{"compound": "BaNiO2", "space_group": "P3_121", "method": "rigid-ion Morse (force field)", "G_H [GPa]": 27.62, "VRH-averaged elastic modulus E [GPa]": 73.72, "elastic modulus C11 [GPa]": 113.6, "elastic modulus C12 [GPa]": 62.70, "elastic modulus C13 [GPa]": 57.00, "elastic modulus C33 [GPa]": 93.04}